At the HSE06 hybrid DFT level, interstitial O in loosely packed, low-density amorphous InGaZnO$_{4}$ (5.53 g/cm³) (at a site where it rests at charge 0 as a peroxide ion, with O bonded to Zn at 1.96 Å, In at 2.13 Å, and O bonded to In at 2.18 Å, In at 2.24 Å, In at 2.33 Å) (remark: a learned potential made the glass; not checked against measurements, and a related check on crystals missed; a single hole may be bound too weakly; one site in one model; includes a lasting rearrangement of the glass) shows a (0/−1) thermodynamic transition level below the conduction band edge of -0.03 eV, a (−1/−2) thermodynamic transition level below the conduction band edge of 1.45 eV, a (0/−1) thermodynamic transition level above the valence band edge of 2.60 eV and a (−1/−2) thermodynamic transition level above the valence band edge of 1.12 eV.